DFT results

According to rev-vdW-DF2, CH3CH2CH3 adspecies on the Si termination of Mo5Si3(110) (remark: this method missed its lab check on binding energies) has a harmonic Gibbs free energy of adsorption at 10 Pa and 200 °C of 0.73 eV, a harmonic Gibbs free energy of adsorption at 10 Pa and 300 °C of 0.94 eV and a harmonic Gibbs free energy of adsorption at 10 Pa and 400 °C of 1.15 eV.
According to r²SCAN+rVV10//rev-vdW-DF2, Ti(N(CH3)2)4 adsorbed on Si-terminated TiSi(210) (axes b < c < a) (remark: the same calculation in rev-vdW-DF2 missed its lab check on binding energies; some starts fell apart, so it may be short-lived) has a harmonic Gibbs free energy of adsorption at 10 Pa and 200 °C of -0.25 eV, a harmonic Gibbs free energy of adsorption at 10 Pa and 300 °C of 0.11 eV and a harmonic Gibbs free energy of adsorption at 10 Pa and 400 °C of 0.47 eV.